DFT results

## N1 Te1 Ti3 in Cmcm, #63
DFT (PBEsol) results
density of states within about 0.4 eV of the Fermi energy: 0.700 states/eV per atom

## Hf2 N1 in Pnnm, #58, (001) facet, 4.8 Å thick film
optB88-vdW results
remark: doubtful: it includes the strain energy of another functional's geometry
specific surface energy: 2.48 J/m²

## Cr1 Ru3 in Imm2, #44, neutral antisite Ru on the Cr sublattice (RuCr), 36-atom host supercell, Cr-rich regime
r2SCAN meta-GGA results
formation energy E_f: -0.56 eV

## Nb3WSe8 in Cm, sheet, 1 layer
r2SCAN meta-GGA results
calculated bandgap energy: 0.00 eV

## In5PAs4 in Imm2
DFT (PBEsol) results
cell volume per atom: 27.5 Å³ per atom

## Al2 H2 O10 Se1 Te1 in C2, #5
HSE06 hybrid DFT results
cell volume per atom: 11.1 Å³ per atom

## In5Ga2As3Sb4 in Cm, Zn substituting for Ga (next to 1 As and 3 Sb), 1 in 6
HSE06 hybrid DFT results
remark: doubtful: it includes the strain energy of another functional's geometry
ΔE_sub: 0.63 eV

## Br2 Nb6 Pd3 S16 in P1, #1, middle dopant–dopant configuration
HISS results
remark: doubtful: it includes the strain energy of another functional's geometry
defect pairing energy (negative when pairing is favourable): -0.097 eV

## ordered Sr0.5Ca0.5Ag, thin (110)-oriented layer, thickness ≈ 11 Å, Ba substituted for the outermost Ca
BEEF-vdW results
E_vac − EF: 2.57 eV

## Bi1 P2 Sc3 in P63/mmc, #194, neutral antisite Sc on the Bi sublattice (ScBi), 36-atom cell, chemical potentials of the pure elements
r2SCAN meta-GGA results
formation energy E_f: 2.59 eV

## Cu1 Se2 Y1 in P3m1, #156
HSE06 hybrid DFT results
calculated bandgap energy: 2.12 eV

## ordered LaP0.25As0.75 in Cmmm, #65
r2SCAN meta-GGA results
cell volume per atom: 29.3 Å³ per atom

## ordered Hf0.5Zr0.5SSe in P2/m, #10, neutral missing Hf atom (VHf) (next to 2 S and 4 Se), 24-atom cell, chemical potentials of the pure elements
optB86b-vdW results
remark: doubtful: it includes the strain energy of another functional's geometry
formation energy E_f: 7.11 eV

## Fe1 S2 Tl1 in C2/m, #12, (100) facet, 15.1 Å thick film
DFT-LDA results
remark: not the ground state; doubtful
E_vac − EF: 4.13 eV

## β-Ta2N
mBEEF results
density of states within about 0.4 eV of the Fermi energy: 0.359 states/eV per atom

## Cs1 Ga1 Hg2 Te4 in I222, #23, (001) facet, 9.4 Å thick film
DFT (PBEsol) results
ionization energy: 5.28 eV

## Co2 Ni1 Pt3 in P-3m1, #164, (0001) facet, 6.4 Å thick film
DFT (PBEsol) results
remark: doubtful
density of states within about 0.2 eV of the Fermi energy: 1.237 states/eV per atom
spin polarization near the Fermi level: -77.01 %

## Sc3Ni2In4 in P-6, Ga substituting for In (11-fold site), 1 in 12
rev-vdW-DF2 results
density of states within about 0.4 eV of the Fermi energy: 0.441 states/eV per atom

## B19′ NiTi, (001) facet, 13.9 Å thick film
rMS-RPBEl results
density of states within about 0.2 eV of the Fermi energy: 0.640 states/eV per atom

## Ag1 Pd2 Sb1 in Fm-3m, #225, (110) facet, 9.1 Å thick film
r2SCAN meta-GGA results
E_vac − EF: 4.58 eV

## Al1 Ga2 Mn3 in Cmmm, #65, (100) facet, 7.6 Å thick film
HSE06 hybrid DFT results
E_vac − EF: 4.21 eV

## VPt2S6 in P-3m1, Sb substituting for V, 1 in 4
HSE06 hybrid DFT results
total magnetization of the cell: 3.779 μB
largest single-site spin moment (m_max): 1.412 μB

## Ga1 N1 Sc1 Y2 in P4/mmm, #123, neutral antisite Ga on the N sublattice (GaN), 30-atom simulation cell
r2SCAN meta-GGA results
average outward breathing displacement of the defect's nearest neighbours: 0.176 Å
displacement d_max of the most displaced host atom: 0.559 Å

## Al2 As1 B1 P2 in I-4m2, #119, (100) facet, 9.1 Å thick film
r2SCAN meta-GGA results
ionization energy: 5.14 eV